gas-phase dissociative ionization e⁻ + 4-FC6H4NH2 → C6H4F⁺ (SMILES Fc1cc[c]cc1) + NH2 + 2 e⁻, parent molecule: 4-fluoroaniline | CCSD(T)//ωB97X-D3(BJ) | thermochemical onset at 0 K: 12.99 eV
the gas-phase reaction SiCl → Si + Cl | a collision-limit estimate on ωB97M(2)//PBE0-D3(BJ) (remark: not checked against measurements) | upper limit of log10 k∞ (k∞ in s⁻¹) at 200 °C: -31.5 | upper limit of log10 k∞ (k∞ in s⁻¹) at 300 °C: -23.4 | upper limit of log10 k∞ (k∞ in s⁻¹) at 400 °C: -17.7
monoclinic ZrO2 of space group P21/c doped with Y (6.25% of cation sites) and Ga (6.25% of cation sites), compensated by vacancies on 3.12% of O sites, zero pressure, one Zr28Y2Ga2O62 SQS | r2SCAN (remark: not checked against measurements) | energy above the polar orthorhombic phase (Pca2_1): -33.5 meV per formula unit
an In vacancy with added H near the interface of amorphous HfO2 on amorphous In3GaZn2O8, 3.2 Å into the amorphous In3GaZn2O8 from interface 1 | HSE06 (remark: one site in one model) | net spin magnetic moment in charge state -2: 0.00 μ_B | d_min of the H atom (bond to O, q = -2): 0.967 Å | IAO partial charge on H (charge state -2): 0.39 e
amorphous InGaZnO4 of low density (5.53 g/cm³), O atom (bonded to 1 In, 1 Ga and 1 Zn; 2.79 Å from the defect) at an O vacancy holding one H (charge -1; as H on metal; the missing O was bonded to 4 In; nearest metals In at 1.9 Å, In at 2.0 Å, In at 2.5 Å, In at 2.7 Å and Ga at 3.6 Å) | r2SCAN (remark: not checked against measurements; a learned potential made the glass; metals trap two of the electrons, and in HSE06 such forms are almost never as stable as charge +1; includes a lasting rearrangement of the glass; without the cell's charged background, about 0.2 eV higher per unit of positive charge; with the core hole its sign may differ) | O 1s BE shift (initial state only) vs. mean O BE of the defect-free film: 0.32 eV | initial-state O 1s core-level binding energy shift relative to the same atom in the defect-free structure: 0.28 eV
dried amorphous SiO2, with strained, exposed Si and 1.4 free OH per nm², O atom (in C6H15O3Si; bonded to C and Si; accepting an H bond from O) of reacted Si(OEt)4 (split into C6H15O3Si (on O) and C2H5O (on Si)), coverage 0.69 per nm² | r2SCAN ΔSCF on r2SCAN+rVV10 geometries (remark: not checked against measurements; one small patch, and a learned potential made the glass; the surface is metastable, as it has a lower form; other products may be lower) | ΔBE(O 1s) vs. O bonded to C and Si in TEOS(g): 0.62 eV | initial-state part of the O 1s shift (relative to O bonded to C and Si in gaseous Si(OEt)4): 1.37 eV | final-state (screening) part of the O 1s shift (relative to O bonded to C and Si in gaseous Si(OEt)4): -0.75 eV
amorphous indium gallium oxide (In:Ga = 1:2 in atomic ratio) with interstitial oxygen, site forming a peroxide in charge state 0, one O bonded to Ga (1.95 Å) and In (2.20 Å), the other to Ga (2.02 Å) and In (2.17 Å) | DD-PBE0 (remark: a learned potential made the glass; not checked against measurements, and a related check on crystals missed; a single hole may be bound too weakly; one site in one model) | effective correlation energy U: -0.67 eV
β-Si3N4(0001) with 6.0 NH2 and 6.0 NH per nm², band of the scissor of NH2 bonded to Hf and Si (one mode per cell) at the reacting site after the step N-H* + Hf(NMe2)4 → N-Hf(NMe2)3* + HNMe2, 1.5 nm² cell | rev-vdW-DF2 (remark: not checked against measurements; the product may have lower forms) | per-cell infrared absorption intensity for light polarized normal to the surface: 3.9 km/mol